{"formula": "CaBiO(CO3)F", "sg": "Pca2_1, no. 29", "xc": "r2SCAN", "formation energy [eV/atom]": -2.29}
{"formula": "lithium metaantimonate", "sg": "R-3, no. 148", "xc": "rev-vdW-DF2", "formation energy [eV/atom]": -1.75}